crystal & space group & method & result & experiment \\
\hline
cubic cadmium peroxide & - & HSE06 & highest Γ-point phonon frequency of the simulation cell 949.5 cm^-1 & - \\
MnTe (manganese telluride) & Cmc2$_1$ & GAM & highest Γ-point phonon frequency of the simulation cell 168.8 cm^-1; highest spin moment of any atom 4.407 Bohr magnetons & MnTe (NiAs type, P63/mmc): ordered moment = 5 μB (for Mn) \\
BaMgN12 & F222 & r2SCAN & highest Γ-point phonon frequency of the simulation cell 2171 cm^-1 & - \\
CaMnSiCO$_6$ & R3 & HSE06 & highest Γ-point phonon frequency of the simulation cell 1416 cm^-1; highest spin moment of any atom 4.452 Bohr magnetons; mixing enthalpy with respect to R-3 CaMnC$_2$O$_6$ and R-3 CaMnSi$_2$O$_6$ 32.96 meV atom⁻¹ & - \\
Zr3Se2S & R32 & LDA & highest Γ-point phonon frequency of the simulation cell 308.1 cm^-1; mixing enthalpy with respect to P-6m2 ZrS and P-6m2 ZrSe 19.63 meV atom⁻¹ & - \\
GeO$_2$ (germanium dioxide) & I4$_1$/amd & PBEsol & highest Γ-point phonon frequency of the simulation cell 797.1 cm^-1 & - \\
SrPbBr$_4$ & P2/m & r2SCAN+rVV10 & highest Γ-point phonon frequency of the simulation cell 162.2 cm^-1 & - \\
CaCN$_2$ (calcium cyanamide) & R-3m & r2SCAN & highest Γ-point phonon frequency of the simulation cell 2102 cm^-1 & - \\
Na$_4$H$_2$O$_2$BrCl & Pm & r2SCAN+D3(BJ) & highest Γ-point phonon frequency of the simulation cell 3774 cm^-1; mixing enthalpy with respect to P21/m Na$_2$HOCl and P21/m Na$_2$HOBr 3.501 meV atom⁻¹ & - \\
Ba$_2$CdAs$_2$ & Cmc2$_1$ & PBEsol & highest Γ-point phonon frequency of the simulation cell 165.0 cm^-1 & - \\
Pb$_3$STe$_2$ & P-3m1 & LDA & highest Γ-point phonon frequency of the simulation cell 180.8 cm^-1 & - \\
NbNO & C2/m & PBEsol & highest Γ-point phonon frequency of the simulation cell 913.3 cm^-1 & - \\
Ba$_2$SnS$_4$ & Ama2 & HSE06 & highest Γ-point phonon frequency of the simulation cell 354.5 cm^-1 & - \\
SrCaTi$_2$SnO$_8$ & Cm & MACE-MPA-0 (machine-learned potential) & highest Γ-point phonon frequency of the simulation cell 635.1 cm^-1 & - \\
Ba$_4$SeSH$_4$ & Cmmm & LDA & highest Γ-point phonon frequency of the simulation cell 899.5 cm^-1 & - \\
HfSnPtSeS$_5$ & P1 & r2SCAN+rVV10 & highest Γ-point phonon frequency of the simulation cell 336.4 cm^-1 & - \\
MgCdSe2 & I-42d & AM05 & highest Γ-point phonon frequency of the simulation cell 295.5 cm^-1 & - \\
PoS$_2$ & P-1 & r2SCAN+D3(BJ) & highest Γ-point phonon frequency of the simulation cell 433.9 cm^-1 & - \\
Pd$_{10}$CdIn & C2/m & HSE06 & highest Γ-point phonon frequency of the simulation cell 209.8 cm^-1; mixing enthalpy with respect to Cmmm Pd$_5$In and Cmmm Pd$_5$Cd -2.792 meV atom⁻¹ & - \\
Sn$_3$Si$_2$Ge & Cm & r2SCAN & highest Γ-point phonon frequency of the simulation cell 382.8 cm^-1; mixing enthalpy with respect to Imm2 SnGe and Imm2 SnSi 11.72 meV atom⁻¹ & - \\
LuScS$_2$BrCl & Pmm2 & optB88-vdW & highest Γ-point phonon frequency of the simulation cell 353.1 cm^-1; mixing enthalpy with respect to Pmm2 LuScS$_2$Br$_2$ and Pmm2 LuScS$_2$Cl$_2$ 6.399 meV atom⁻¹ & - \\
InGaAs$_2$ & Cmmm & PBEsol & highest Γ-point phonon frequency of the simulation cell 260.3 cm^-1; mixing enthalpy with respect to P42/mnm InAs and P42/mnm GaAs 12.29 meV atom⁻¹ & - \\
Sn$_3$GeTe$_4$ & R3m & PET-MAD-S 1.6 (machine-learned potential) & highest Γ-point phonon frequency of the simulation cell 133.4 cm^-1; mixing enthalpy with respect to R3m GeTe and R3m SnTe 11.39 meV atom⁻¹ & - \\
Rb$_3$K$_3$Hg$_3$TeSe$_2$ & Imm2 & PET-OMAD-S+D3(BJ) (machine-learned potential) & highest Γ-point phonon frequency of the simulation cell 140.0 cm^-1; mixing enthalpy with respect to F-43m RbKHgTe and F-43m RbKHgSe -3.223 meV atom⁻¹ & - \\